Crystal, Space group, Method, Formation energy [eV/atom]
PtNi2Si4, R-3m, DFT (r2SCAN), -0.49